Compound	Space group	Theory	Energy separation between the two highest valence bands [eV]
lithium iridium silver hydride (LiIrAg<sub>2</sub>H<sub>6</sub>)	P-3m1	r²SCAN	0.00
thallium zirconium fluoride (TlZrF<sub>5</sub>)	P2<sub>1</sub>/c	r²SCAN	0.09
CsZnBP<sub>2</sub>O<sub>8</sub>	P-1	r²SCAN	0.00
K2In2SnO6	C2/m	r²SCAN	0.04